Simulation summary

Q: What does r2SCAN give for LaNi2P4 in I4/mmm?
A: The field gradient Vzz (La) is -13.6 ×10²¹ V/m², the field gradient's asymmetry (La) is 0.00, the quadrupole coupling size (La) is 67.7 MHz, the highest NQR line (La) is 14.5 MHz, the field gradient Vzz (Ni) is -1.63 ×10²¹ V/m² and the field gradient's asymmetry (Ni) is 0.00.

Q: What does r2SCAN give for Zr4FeCoP2 in Pm?
A: The plasma frequency is 2.36 eV, the rms Fermi velocity is 2.62 ×10⁵ m/s, the resistivity times mean free path is 24.9 ×10⁻¹⁶ Ω m², the lowest plasma frequency is 1.56 eV, the highest plasma frequency is 3.14 eV and the resistivity times mean free path along best axis is 15.2 ×10⁻¹⁶ Ω m².

Q: What does r2SCAN+rVV10 give for MoS₂Se₄V₂ in P3m1?
A: The electron density of states mass is 4.4 m_e, the effective density of conduction states at 300 K is 2.3e+20 per cm³, the distance to the next conduction band of its spin is 0.50 eV, the distance to the conduction bottom of the other spin is 0.02 eV, the hole mass is 1.4 m_e and the hole density of states mass is 0.89 m_e.

Q: What does r2SCAN+rVV10 give for Ag₂BaBr₉Cs₃ in P-3m1?
A: The volume is 36 Å³/atom.